Calculated properties

compound; space group; method; K0 [GPa]
Ti3Nb3C2; No. 25; PET-MAD-S 1.6 (machine-learned potential); 154